Simulation summary

Formula & System & Theory & Remark & Distance from the attacked Al to the leaving O [Å] & Distance from the attacked Al to the molecule's Br [Å] & Distance from the molecule's Br to the transferred H [Å] & Distance from the leaving O to the transferred H [Å] \\
\hline
vitreous Al3O3N & reaction Al-O + HBr → Al-Br + H-O of one molecule with one Al-O bond, at one 1.93 Å Al–O bond chosen for a low-energy product, with the attacked Al bonded to 5 O and the leaving O bonded to 3 Al at 113° and 124° to the bond, in the product & r²SCAN+rVV10 & a learned potential made the glass; other bonds change too; the molecule falls apart with no barrier & 3.11 & 2.47 & 2.29 & 0.97 \\